We ran DFT (PBE) on a neutral Zr vacancy in HfZrO4 (Pban) (24-atom cell) and found that its net spin magnetization integrated over the cell is 4 Bohr magnetons and its largest local spin magnetic moment μ_spin is 0.570 Bohr magnetons. When the Se(N) defect (site 3 of 4) in Si2GeN4 (P21/m, no. 11) (on 1 of 16 sublattice sites) is calculated with PBE+D3(BJ), the net spin magnetization integrated over the cell is 0.999 Bohr magnetons and the largest local spin magnetic moment μ_spin is 0.365 Bohr magnetons. We ran DFT-LDA on a neutral Ge vacancy (site 12 of 15) in SiGe15 (P3m1) (48-atom cell) (remark: doubtful) and found that its net spin magnetization integrated over the cell is 0.474 Bohr magnetons and its largest local spin magnetic moment μ_spin is 0.110 Bohr magnetons. We ran DFT (PBEsol) on the V(Zn)[0] defect (site 4 of 5) in Zn5MgS4Te2 (P3m1, no. 156) (simulation box of 36 atoms) (remark: doubtful: the moment doesn't fit the electron count, so bands are partly filled on this k-mesh) and found that its net spin magnetization integrated over the cell is 0.612 Bohr magnetons and its largest local spin magnetic moment μ_spin is 0.061 Bohr magnetons. When O substituting for F in H4NF (P63mc) (25% O) is calculated with PBE+D3, the net spin magnetization integrated over the cell is 1 Bohr magnetons and the largest local spin magnetic moment μ_spin is 0.452 Bohr magnetons. When the V(Be)[0] defect in wurtzite beryllium monoxide (P63mc, no. 186) (biaxial ε∥ = +2.4% on (0001), 36 atoms/cell) is calculated with PW91, the net spin magnetization integrated over the cell is 2 Bohr magnetons and the largest local spin magnetic moment μ_spin is 0.241 Bohr magnetons. When the N(O) defect (site 3 of 4) in GeSi3O8 (P2/m, no. 10) (on 1 of 32 sublattice sites) is calculated with DFT (PBE), the net spin magnetization integrated over the cell is 1 Bohr magnetons and the largest local spin magnetic moment μ_spin is 0.545 Bohr magnetons. When the Cu(i)[0] defect in SnSi3O8 (C2, no. 5) (simulation box of 24 atoms) is calculated with DFT (PBE) (remark: doubtful), the net spin magnetization integrated over the cell is 0.333 Bohr magnetons and the largest local spin magnetic moment μ_spin is 0.126 Bohr magnetons.